PBE predicts that AuCuSn2 (No. 164) (ε_[1-100] = -1.5%, uniaxial) (remark: doubtful) has a strain energy of 0.388 meV per atom.
PBEsol predicts that La2AuCuSe4 (No. 28) ((001) biaxial strain, ε = -3.6%) has a strain energy of 17.48 meV per atom and an avg. in-plane stress (+ = tension) of -3.369 GPa.
PBEsol gives SrHfC3N6 (No. 146) (+2.25% [0001]/[1-100] shear strain) a strain energy of 0.583 meV per atom and a shearing stress of 0.516 GPa.
PBEsol gives TiTaW2Co12 (No. 38) (+1.5% (001) biaxial strain, out-of-plane dimension fixed) (remark: doubtful) a strain energy of 10.05 meV per atom.
PET-OMat-S+D3(BJ) (machine-learned potential) gives Sn5S3Se7 (No. 8) (+2.4% (010) biaxial strain, out-of-plane dimension fixed) a strain energy of 7.116 meV per atom and an avg. in-plane stress (+ = tension) of 1.793 GPa.
EAM (force field) predicts that Fe2Co3Pt3 (No. 115) ((001) biaxial strain, ε = +1.6%) has a strain energy of 2.245 meV per atom and an avg. in-plane stress (+ = tension) of 1.704 GPa.
PET-OMat-S (machine-learned potential) predicts that MgZnO2 (P3m1) (+1.5% biaxial strain in the (0001) plane) has a strain energy of 3.190 meV per atom and an avg. in-plane stress (+ = tension) of 2.716 GPa.
r²SCAN gives GaAl2As3 (P3m1) (+1.2% biaxial strain in the (0001) plane) a strain energy of 3.384 meV per atom and an avg. in-plane stress (+ = tension) of 1.988 GPa.
MACE-MPA-0 (machine-learned potential) predicts that Pd3Ru2PtSi3 (Amm2) (+1% biaxial strain in the (001) plane) has a strain energy of 1.856 meV per atom and an avg. in-plane stress (+ = tension) of 2.083 GPa.
r²SCAN predicts that K2Zn6O7 (No. 136) ((001) biaxial strain, ε = -2.4%) has a strain energy of 6.756 meV per atom and an avg. in-plane stress (+ = tension) of -3.498 GPa.
MACE-MPA-0 (machine-learned potential) predicts that CoFe3 (No. 123) ((001) biaxial strain, ε = -1.5%) has a strain energy of 4.976 meV per atom and an avg. in-plane stress (+ = tension) of -4.417 GPa.
PET-OMat-S (machine-learned potential) gives Mg4CePtAg2 (R-3m) (-1.5% uniaxial strain along [11-20], other dimensions held) a strain energy of 2.459 meV per atom and a uniaxial normal stress (compression negative) of -2.320 GPa.